According to DFT (r2SCAN), interstitial O at the (9 -5 -4 -3)/(-3 8 -5 -7) asymmetric grain boundary (77°) of hcp Ru (number 98 of 116 candidate sites, most stable first, ranked by a machine-learned force field, solute areal density 1.09 nm⁻²) (remark: may depend on the cell's size) has a shortest oxygen-ruthenium distance of 1.89 Å, a Bader-analysis charge state of the oxygen solute (negative = electrons gained) of -0.98 e and an O solute Voronoi volume of 9.9 Å³.

At the DFT (r2SCAN) level, a Zn atom (neighbours O at 1.94, 1.96, 1.97 and 2.13 Å; nearest metal Zn at 2.87 Å; 2.11 Å from the defect) at an O vacancy (charge +2; the missing O was bonded to 1 In and 3 Zn; nearest metals Zn at 2.0 Å, Zn at 2.1 Å, In at 2.3 Å, Zn at 2.6 Å and In at 3.2 Å) in amorphous InGaZnO4 (remark: not checked against measurements; a learned potential made the glass; without the cell's charged background, about 0.2 eV higher per unit of positive charge; with the core hole its sign may differ) shows a Zn 1s binding energy shift without final-state effects, relative to the Zn average in the defect-free film of 0.41 eV and a Zn 1s binding energy shift without final-state effects, relative to the same atom in the absence of the defect of 0.93 eV.

At the scalar-relativistic Hartree-Fock level, a pair of neutral Cl and Kr atoms in vacuum (zero of energy at infinitely separated atoms, lowest electronic state obtained) (remark: not checked against measurements) shows a pair potential V(r) at r = 0.2 Å of 11289.1 eV, a pair potential V(r) at r = 0.25 Å of 6917.5 eV, a pair potential V(r) at r = 0.3 Å of 4503.6 eV, a pair potential V(r) at r = 0.35 Å of 3103.2 eV, a pair potential V(r) at r = 0.4 Å of 2242.7 eV and a pair potential V(r) at r = 0.45 Å of 1653.6 eV.

At the r2SCAN+rVV10 level, the reaction H* + H* → H2(g) (recombinative desorption) at the two atoms of one dimer (Si-H and Si-H) on otherwise Cl-saturated Si(001)(2×1) (2.36 nm² supercell) (remark: not checked against measurements) shows a reaction energy to the separated products of 2.28 eV, an energy change of reaction up to the adsorbed products of 2.20 eV and a desorption energy E_des (gaseous product) of 0.08 eV.